Computed values

beta-silicon nitride, started as P63 by GGA-PBE (remark: doubtful: it includes the strain energy of another functional's geometry) => energy relative to the P31c structure -0.02 meV/atom